DFT results

formula	case	method	remark	result
clean (110) surface of molybdenum	reaction tBuCOOH → C5H9O2* + H* (by C-H scission; tBuCOOH = pivalic acid), 1.12 nm² surface unit cell	optB88-vdW//r2SCAN+rVV10	not checked against measurements	annealed-surface reaction energy, separated reactants to adsorbed products -1.75 eV
the reaction HN(CH3)2* → CH3NHCH2* + H* on Cu(111)	-	optB88-vdW//rev-vdW-DF2	not checked against measurements	energy of reaction with all species adsorbed separately 0.92 eV
mono-F-terminated Si(100)-(2×1) (one F bonded to each dimer atom)	etch step (*Ge)2SiF2 → the surface without it + SiF2(g) (SiF2 leaving; once the site has reacted with 1 F2; Ge in place of three of the site's Si neighbours), surface unit cell of 1.18 nm²	HSE06-D3(BJ)//r2SCAN+rVV10 with a ωB97M-V cluster correction	not checked against measurements	energy change of the surface reaction up to the adsorbed products, without desorption 2.41 eV
reaction Ti(HN(CH3)2)(N(CH3)2)2(NH2)(Cp)* → Ti(N(CH3)2)2(NH2)(Cp)* + HN(CH3)2* on N/Ti-terminated TiN(100)	-	rev-vdW-DF2	this method puts whole depositions too far uphill	energy of reaction with all species adsorbed separately -1.73 eV
Al(C₂H₅)Br* → Al(C₂H₅)* + Br* on Al/Sc-terminated Al₃Sc(111)	-	optB88-vdW//rev-vdW-DF2	this method puts whole depositions too far uphill	energy of reaction with all species adsorbed separately -0.03 eV
reaction Mo((CH3)3CN)2(NH2)* → Mo((CH3)3CNH)((CH3)3CN)(NH)* on Mo/N-terminated β-Mo2N(001)	-	RPBE//rev-vdW-DF2	this method puts whole depositions too far uphill; the program warned about an electronic state	energy of reaction with all species adsorbed separately 0.03 eV
loss of one Cl atom from adsorbed SiCl₄ to the W(110) surface, leaving SiCl₃* and Cl*	-	optB88-vdW//rev-vdW-DF2	not checked against measurements	energy of reaction with all species adsorbed separately -2.59 eV
amorphous Si₃N₄ surface with 4.3 NH₂ nm⁻² and 4.3 NH nm⁻²	reaction [C5H7O2]* + Mo(MeCp)(CO)2(NO) → [C5H7O2]Mo(MeCp)(CO)(NO)* + CO (Mo(MeCp)(CO)2(NO) = dicarbonyl(methylcyclopentadienyl)(nitrosyl)molybdenum) at a full inhibitor layer of acetylacetone (enol) (bound by Hacac + NH2* → C5H7O2* + NH3; 3.4 per nm²), less one molecule per cell,, 1.16 nm² surface unit cell	optB88-vdW//r2SCAN+rVV10	not checked against measurements; its edge-sharing tetrahedra may be unusually reactive; one patch of a glass that a learned potential made; the slab has a lower form	ΔE, separated reactants → adsorbed products 0.02 eV; reaction energy between isolated reactants and isolated products 0.35 eV
the reaction acac* → CH3C(O)CHC(CH2)O* + H* on Rh(111)	acac: acetylacetonate	optB88-vdW//rev-vdW-DF2	not checked against measurements	energy of reaction with all species adsorbed separately -0.25 eV
dissociation of SiH₂Cl₂* into SiH₂Cl* and Cl* on the Si-terminated C54 TiSi₂(111) surface precovered with 8.8 Br atoms/nm²	1.36 nm² surface supercell	r2SCAN+rVV10//rev-vdW-DF2	not checked against measurements; the surface itself rearranges; the layer rearranges into a lower form than its reference; an adsorbed state may be short-lived; the layer has a lower arrangement that the search missed; the search may have missed a lower arrangement of the layer; may include a further rebuilding of the surface; the layer is metastable	energy of reaction with all species adsorbed separately 0.81 eV
CH₃O* ⟶ HCHO* + H* at the Si-terminated (011) facet of PtSi (lattice constants b < a < c)	-	RPBE//rev-vdW-DF2	not checked against measurements	energy of reaction with all species adsorbed separately 0.17 eV
amorphous Ta₂O₅ surface bearing 4.7 OH groups per nm²	reaction O-H* + HfCl4 → O-HfCl3* + HCl, 1.27 nm² surface unit cell	rev-vdW-DF2//r2SCAN+rVV10	not checked against measurements; one patch of a glass that a learned potential made; other bonds change too; the slab has a lower form	reaction energy between isolated reactants and isolated products -1.23 eV; byproduct desorption energy, E_des 0.30 eV
surface reaction AlH(CH₃)₂Cl(ads) + TaCl₄(ads) → Al(CH₃)₂Cl(ads) + TaHCl₄(ads) on Al-terminated Al₃Ta(110)	-	RPBE//rev-vdW-DF2	this method puts whole depositions too far uphill; the program warned about an electronic state	energy of reaction with all species adsorbed separately 0.34 eV
reaction Ir(Cp)* → Ir* + (Cp)* on Ir(111) precovered with 5.8 O per nm²	1.03 nm² surface supercell	optB88-vdW//rev-vdW-DF2	this method puts whole depositions too far uphill	energy of reaction with all species adsorbed separately 0.37 eV
the reaction Al(CH3CH(CH2)CH3)2(dmap)* → Al(CH3CH(CH2)CH3)2* + dmap* on Al/Ni-terminated NiAl(110)	dmap: 1-dimethylamino-2-propoxide	RPBE//rev-vdW-DF2	this method puts whole depositions too far uphill	energy of reaction with all species adsorbed separately 0.35 eV
the reaction SiCl4* → SiCl3* + Cl* on Mo/Si-terminated tetragonal MoSi2(110)	-	optB88-vdW//rev-vdW-DF2	not checked against measurements	energy of reaction with all species adsorbed separately -0.45 eV